Computed values

Compound; Space group; Case; Method; Remark; ¹⁴N Fermi contact hyperfine constant [MHz]; ¹⁴N dipolar HFCC A_dip (A∥ = A_iso + 2A_dip) [MHz]
beta-Si3N4; P63/m; interstitial Pt, charge -1, spin 1/2, about C3h symmetry, nucleus: N with 3 Si at 1.74 to 1.77 Å, 2.55 Å from the atom with the most spin, mean of 3 alike; r2SCAN on HSE06 geometries; "this charge is never the stable one; in a test radical the isotropic part was over 25% off the all-electron value"; 14.8; 4.50